First-principles data

CH₃CH₂OH* dissociation into CH₃CH₂O* + H* on the Mo(110) surface at an acac coverage of 2.3 nm⁻², 1.75 nm² cell, acac: acetylacetonate / harmonic transition-state theory on rev-vdW-DF2 (remark: this method missed its lab check on clean surfaces' barriers; the layer has a lower arrangement that the search missed; the barrier may be too high, as the path starts above the reactants' lowest state; any barrier to entering the layer is left out) / log10 of the reactive uptake coefficient at 300 °C, excluding site blocking by the layer -0.5
HCOOH* dissociation to HCO* + OH* on Rh(211) with 1.7 acac/nm² preadsorbed, 1.78 nm² cell, acac: acetylacetonate / harmonic transition-state theory on rev-vdW-DF2 (remark: this method missed its lab check on clean surfaces' barriers; any barrier to entering the layer is left out) / log10 of the reactive uptake coefficient at 300 °C, excluding site blocking by the layer -0.5
reaction Ru(dmpd)2* → Ru(CH3C(CH2)CHC(CH2)CH2)(dmpd)* + H* on Ru(10-15) precovered with 1.2 dmpd per nm², 1.69 nm² cell, dmpd: 2,4-dimethylpentadienyl / harmonic transition-state theory on rev-vdW-DF2 (remark: this method missed its lab check on clean surfaces' barriers; may be too fast, as any rise to the separated fragments isn't counted) / log10 of the reactive uptake coefficient at 300 °C, excluding site blocking by the layer 0.0
transfer of one chlorine atom from AlCl₃* to the surface, leaving AlCl₂*, on Al/Sc-terminated Al₃Sc(111) at an initial coverage of 16.4 Al* per nm², periodic surface cell of 1.16 square nanometres / harmonic transition-state theory on RPBE//rev-vdW-DF2 (remark: the surface itself rearranges; may be too fast, as any rise to the separated fragments isn't counted; further bonds break past the saddle) / reactive sticking coefficient at 300 °C (log10) 0.0
reaction Ir(EtCp)(cod)* → Ir(cyclo[C(CHCH3)CHCHCHCH])(cod)* + H* on Ir(211) precovered with 7.7 O per nm², 1.82 nm² cell, cod: 1,5-cyclooctadiene / harmonic transition-state theory on r²SCAN+rVV10//rev-vdW-DF2 (remark: the same calculation in rev-vdW-DF2 missed its lab check on clean surfaces' barriers; any barrier to entering the layer is left out; may be too fast, as any rise to the separated fragments isn't counted) / log10 of the reactive uptake coefficient at 300 °C, excluding site blocking by the layer 0.0
reaction AlH(CH3)2* → Al(CH3)2* + H* on Al-terminated γ-TiAl(110) precovered with 3.7 CH3CH(CH3)O per nm², periodic surface cell of 1.37 square nanometres / harmonic transition-state theory on rev-vdW-DF2 (remark: this method missed its lab check on clean surfaces' barriers; the layer rearranges into a higher form than its reference, and a lower one may exist; the search may have missed a lower arrangement of the layer; the barrier may be far too high, as the top wasn't joined to the reactant; any barrier to entering the layer is left out; no saddle, as the path falls straight to the products; further bonds break past the saddle) / log10 of the reactive uptake coefficient at 300 °C, excluding site blocking by the layer 0.0
reaction Ti(N(CH3)2)2Cl2* → Ti(N(CH3)2)2Cl* + Cl* on Si-terminated C54-TiSi2(111) precovered with 17.6 Ti per nm², periodic surface cell of 1.36 square nanometres / harmonic transition-state theory on RPBE//rev-vdW-DF2 (remark: the program warned about an electronic state; may be too fast, as any rise to the separated fragments isn't counted) / reactive sticking coefficient at 300 °C (log10) 0.0
reaction Al(CH3CH(CH2)CH3)3* → Al(CH3CH(CH2)CH3)2* + CH3CH(CH2)CH3* on Al-terminated θ-CuAl2(001) precovered with 1.6 acac per nm², 1.83 nm² cell, acac: acetylacetonate / harmonic transition-state theory on r²SCAN+rVV10//rev-vdW-DF2 (remark: the same calculation in rev-vdW-DF2 missed its lab check on clean surfaces' barriers; any barrier to entering the layer is left out; only an estimate, as no saddle converged; may be too fast, as any rise to the separated fragments isn't counted) / log10 of the reactive uptake coefficient at 300 °C, excluding site blocking by the layer -2.0